Pu₂NaCl₆ (P4₂/mnm); r2SCAN+rVV10; E$_{form}$ -2.4 eV per atom